We ran r2SCAN on MgCrVS4 [Imma, no. 74] and found that its avg. Bader charge (Mg) is 1.67 e, its avg. Bader charge (Cr) is 1.43 e, its avg. Bader charge (V) is 1.57 e and its avg. Bader charge (S) is -1.17 e.